Simulation summary

Compound  Space group  Theory  Remark  Result  expt.
Na4SiO4  Fddd  r2SCAN  -  magnetization M 0.00 μB/atom  -
LiNiF3  P1  r2SCAN+rVV10  -  μ0M 0.23 T; energy of the lowest non-ferromagnetic order relative to the ferromagnetic state -15 meV per magnetic atom  -
Mn2Ni2Zn  Imm2  r2SCAN  -  elastic shear modulus 65 GPa; Young's modulus of elasticity 169 GPa  -
ordered Ga0.5Al0.5P  P-4m2  r2SCAN+rVV10  -  average volume per atom 20.3 Å³/atom  -
CuScGe  P-62m  PBE  -  average volume per atom 16.4 Å³/atom  -
PtMgScLi  P4/nmm  r2SCAN  -  average volume per atom 17.3 Å³/atom  -
Pd5FeLi4  P4/mmm  r2SCAN  -  ΔEf -0.33 eV/atom  -
CoCuLa2O6  R-3  r2SCAN+rVV10  -  magnetization M 0.20 μB/atom  -
CrNaTe2  P-3m1  r2SCAN  -  average volume per atom 26.4 Å³/atom  -
PdTbSb  P6_3mc  PBE  -  ΔEf -1.08 eV/atom  -
MgCaSiO4  C2/c  r2SCAN  -  ΔEf -3.17 eV/atom  MgCaSiO4 (monticellite, Pnma): formation enthalpy = -528.7 kcal/mol (single crystal, 298 K)
MgRa2TeO6  Fm-3m  r2SCAN  -  density 8.20 g/cm³; ΔE vs. competing phases -47 meV per atom; cohesive energy Ec 4.81 eV/atom  -
SnAu2Mn6  I4/mmm  r2SCAN  -  maximum magnetic moment on an individual atom 4.04 Bohr magnetons; μ0M 0.00 T; absolute value of the spin polarization at EF 0.0 %; energy of the lowest non-ferromagnetic order relative to the ferromagnetic state -269.6 meV per magnetic atom  -
Li2B3C3  P6_3/mcm  PBE  -  density 1.99 g/cm³; ΔE vs. competing phases 122 meV per atom; cohesive energy Ec 5.88 eV/atom; DOS at the Fermi level 0.22 per eV per atom  -
MnCa2SbO6  P-1  r2SCAN+U  -  magnetization M 0.00 μB/atom  -
FeNb2O6  P1  r2SCAN+U  -  maximum magnetic moment on an individual atom 3.45 Bohr magnetons; μ0M 0.00 T; energy of the lowest non-ferromagnetic order relative to the ferromagnetic state -1 meV per magnetic atom  FeNb2O6 (Pbcn): ordered moment = 3.87 μB (for Fe, 4.2 K)
PtRh3Ni4  P-4m2  PBE  -  ΔEf 0.00 eV/atom  -
paraelastic Pb3P2O8  -  PBE  -  calculated smallest direct gap 3.35 eV  -
Li3BO3  P21/c  r2SCAN+rVV10  -  ΔEf -2.44 eV/atom  -
LaTlSe2  Amm2  HSEsol  -  calculated smallest direct gap 1.03 eV; density 7.93 g/cm³; ΔE vs. competing phases 74 meV per atom  -
NaTmO2  C2/c  r2SCAN  4f levels left out  calculated E_gap 5.08 eV  -
Li4SiB  R-3m  PBE  -  average volume per atom 12.9 Å³/atom  -
BaY2NiO5  Immm  r2SCAN  -  density 6.15 g/cm³; ΔE vs. competing phases 12 meV per atom; cohesive energy Ec 6.29 eV/atom  -
Hg2AsBr  Pmma  HSE06+D3  -  ΔEf -0.22 eV/atom  -
AuBaAs  P6_3/mmc  PBE  -  average volume per atom 28.1 Å³/atom  -
NbNaN2  R-3m  derived from r2SCAN and from the RPA on formation and cohesion (on PBE's orbitals)  -  RPA correction to the formation energy 0.16 eV/atom  -
Al9Ni2Hf4Lu4  P-6m2  r2SCAN  -  ΔEf -0.51 eV/atom  -
Li6AlP3  I-4m2  LAK  -  density 1.81 g/cm³; ΔE vs. competing phases 60 meV per atom  -
KSi2N3  Cmc2_1  an optimally tuned hybrid (PBE-based)  -  calculated optimally tuned hybrid-functional separation between the lowest direct gap and the fundamental gap 0.43 eV; tuned fraction of short-range exact exchange 27.5 %; mean-square spread of the Wannier orbital chosen for optimal tuning 1.51 Å²  -
ordered TiNI0.5Br0.5  Pmmn  r2SCAN  -  density 4.50 g/cm³; ΔE vs. competing phases 6 meV per atom; DOS at the Fermi level 0.056 per eV per atom  -
Cu3CsTe2  P-3m1  HSE06  -  calculated E_gap 2.15 eV  -
LiBe2H5  P21  PBE  -  density 0.75 g/cm³; cohesive energy Ec 2.68 eV/atom  -